Computed values

When gaseous HfMe2 (name: dimethylhafnium) is calculated with r2SCAN-D4//ωB97X-D3(BJ) (remark: the spin-orbit correction may lower a closed shell slightly too much), the electronic energy of the triplet relative to the singlet is 0.26 eV.
When gaseous HfEtCl (name: chloro(ethyl)hafnium) is calculated with r2SCAN-D4//ωB97X-D3(BJ) (remark: the spin-orbit correction may lower a closed shell slightly too much), the electronic energy of the triplet relative to the singlet is 0.29 eV.
When gaseous Hf(EtCp)(NMe2) (name: (dimethylamido)(ethylcyclopentadienyl)hafnium) is calculated with r2SCAN-D4//ωB97X-D3(BJ), the electronic energy of the triplet relative to the singlet is -0.01 eV.
When gaseous Rh(OH)3 (name: trihydroxorhodium) is calculated with ωB97M-V//ωB97X-D3(BJ), the electronic energy of the triplet relative to the singlet is 0.45 eV.
We ran ωB97M-V//ωB97X-D3(BJ) on gaseous TaO(OH) (name: hydroxooxotantalum) (remark: spin-contaminated) and found that its electronic energy of the triplet relative to the singlet is 0.39 eV.
When gaseous IrOF3 (name: trifluorooxoiridium) is calculated with PBE0-D3(BJ)//ωB97X-D3(BJ), the electronic energy of the triplet relative to the singlet is 0.16 eV.
When gaseous IrO2(OH)2⁻ (singlet, anion of: dihydroxodioxoiridium) is calculated with r2SCAN-D4//ωB97X-D3(BJ), the electronic energy of the triplet relative to the singlet is 0.09 eV.
We ran PBE0-D3(BJ)//ωB97X-D3(BJ) on gaseous AsI2⁻ (singlet, anion of: arsenic diiodide) (remark: a ground state's spin is unsure) and found that its electronic energy of the triplet relative to the singlet is -0.03 eV.